formula, space group, method, result
Pb2HgF6, #189, HSE06 hybrid DFT, calculated direct band gap 4.32 eV
Tl2Nb2O7, #74, HSE06 hybrid DFT, calculated direct band gap 0.84 eV; ρ 7.86 g/cm³